crystal  space group  system  method  remark  result
triclinic AlYBa2Se5  #2  Zr_Y center  r2SCAN+rVV10 with HSE06 band edges  further charges may be stable  (+/0) donor level above the valence band 1.91 eV; (+/0) donor level below the conduction band 0.62 eV
α-AgSbS2  C2/c  interstitial Ag  HSE06  -  (+/-) transition level above the valence band 1.47 eV; (+/-) transition level below the conduction band 0.65 eV
trigonal YF3  #165  Ca_Y center  DD-RSH-CAM  further charges may be stable  (0/-) acceptor level above the valence band 3.12 eV; (0/-) acceptor level below the conduction band 10.32 eV
SnGeTe2  R3m  Ho on Sn's site  HSE06  further charges may be stable; 4f levels left out  (+/0) donor level above the valence band 0.28 eV; (+/0) donor level below the conduction band 0.00 eV
tetragonal InBa2O3F  #129  O_F center  r2SCAN with HSE06 band edges  further charges may be stable  (0/-) acceptor level above the valence band 0.70 eV; (0/-) acceptor level below the conduction band 2.92 eV
monoclinic In2Ag2TeSe3  #5  Sn_In center  DD-RSH-CAM  -  (+/0) donor level above the valence band 1.25 eV; (+/0) donor level below the conduction band 0.01 eV
trigonal In4Sc2O9  #165  O_i center  r2SCAN with HSE06 band edges  -  (2+/+) double donor level above the valence band 0.71 eV; (2+/+) double donor level below the conduction band 3.30 eV; (+/0) donor level above the valence band 0.90 eV; (+/0) donor level below the conduction band 3.11 eV; (0/2-) transition level above the valence band 2.55 eV; (0/2-) transition level below the conduction band 1.46 eV
triclinic C7H10Al3FNO12P3  #2  Vac_P center, site multiplicity 2, Wyckoff letter i, coordinates 0.35, 0.83, 0.86  HSE06  -  (2+/+) double donor level above the valence band 0.68 eV; (2+/+) double donor level below the conduction band 4.50 eV; (+/0) donor level above the valence band 2.75 eV; (+/0) donor level below the conduction band 2.44 eV; (0/-) acceptor level above the valence band 3.49 eV; (0/-) acceptor level below the conduction band 1.69 eV
Ag2SnTeSe2  Cmc21  Sn on Ag's site  HSE06  further charges may be stable  (+/0) donor level above the valence band 0.75 eV; (+/0) donor level below the conduction band 0.00 eV
forsterite (Mg2SiO4)  #62  Vac_O center, Wyckoff position 8d at (0.16, 0.53, 0.28)  HSE06  further charges may be stable  (2+/0) transition level above the valence band 3.32 eV; (2+/0) transition level below the conduction band 3.38 eV
orthorhombic MgLi2Br4  #65  Cu_Mg center  DD-RSH-CAM  -  (+/0) donor level above the valence band 0.66 eV; (+/0) donor level below the conduction band 6.81 eV; (0/-) acceptor level above the valence band 4.10 eV; (0/-) acceptor level below the conduction band 3.36 eV; (-/3-) transition level above the valence band 6.86 eV; (-/3-) transition level below the conduction band 0.60 eV
HfO2  Pca21  vacancy of Hf next to a vacancy of O  PBE0  v_Hf–v_O(-4) may not be converged  (3-/4-) transition level above the valence band 5.88 eV
wurtzite GaN  #186  Sc_Ga-Vac_Ga  HSE06  Sc_Ga–v_Ga can rearrange into a lower defect  (+/0) donor level above the valence band 0.57 eV; (+/0) donor level below the conduction band 2.63 eV; (0/-) acceptor level above the valence band 1.32 eV; (0/-) acceptor level below the conduction band 1.88 eV; (-/2-) double acceptor level above the valence band 1.81 eV; (-/2-) double acceptor level below the conduction band 1.38 eV
α-quartz SiO2  #154  Ga_Si-Sn_Si  HSE06  -  (0/-) acceptor level above the valence band 1.59 eV; (0/-) acceptor level below the conduction band 6.20 eV
cubic Zn7CdSe8  #216  H_i center  DD-RSH-CAM  -  (+/-) transition level above the valence band 1.97 eV; (+/-) transition level below the conduction band 0.86 eV
orthorhombic perovskite AlScO3  -  Vac_O center, Wyckoff position 8d at (0.19, 0.56, 0.69)  HSE06  -  (2+/+) double donor level above the valence band 3.41 eV; (2+/+) double donor level below the conduction band 3.16 eV; (+/0) donor level above the valence band 3.92 eV; (+/0) donor level below the conduction band 2.65 eV; (0/-) acceptor level above the valence band 6.05 eV; (0/-) acceptor level below the conduction band 0.52 eV
orthorhombic PtGeSe  #29  I_Se center  DD-RSH-CAM  further charges may be stable  (+/0) donor level above the valence band 0.65 eV; (+/0) donor level below the conduction band 0.00 eV
Sc2Mo3O12  Pbcn  V on Sc's site  r2SCAN with HSE06 band edges  further charges may be stable  (2+/+) double donor level above the valence band 1.92 eV; (2+/+) double donor level below the conduction band 3.23 eV; (+/0) donor level above the valence band 2.79 eV; (+/0) donor level below the conduction band 2.35 eV; (0/-) acceptor level above the valence band 4.06 eV; (0/-) acceptor level below the conduction band 1.08 eV
rhombohedral Bi2Te3  #166  Pb_Bi center  r2SCAN+rVV10 with HSE06 band edges  -  (0/-) acceptor level above the valence band 0.00 eV; (0/-) acceptor level below the conduction band 0.85 eV
cubic SnTe3O8  #206  Sb_Te center  DD-RSH-CAM  -  (+/0) donor level above the valence band 1.95 eV; (+/0) donor level below the conduction band 3.86 eV; (0/-) acceptor level above the valence band 2.26 eV; (0/-) acceptor level below the conduction band 3.55 eV
K3Ag3As2  R-3m  Sr on Ag's site  r2SCAN+rVV10 with HSE06 band edges  -  (+/0) donor level above the valence band 1.43 eV; (+/0) donor level below the conduction band 0.21 eV
chalcopyrite AlAgTe2  -  Vac_Te center  HSE06  -  (2+/0) transition level above the valence band 0.53 eV; (2+/0) transition level below the conduction band 1.58 eV; (0/-) acceptor level above the valence band 1.08 eV; (0/-) acceptor level below the conduction band 1.04 eV; (-/2-) double acceptor level above the valence band 1.55 eV; (-/2-) double acceptor level below the conduction band 0.57 eV
tetragonal In2CdGeAs4  #121  Li_Cd center  DD-RSH-CAM  -  (0/-) acceptor level above the valence band 0.02 eV; (0/-) acceptor level below the conduction band 0.52 eV
Ag3HfF7  Cm  Ag vacancy, site 4b at 0.01 0.21 0.6  r2SCAN with HSE06 band edges  further charges may be stable  (0/-) acceptor level above the valence band 1.97 eV; (0/-) acceptor level below the conduction band 1.53 eV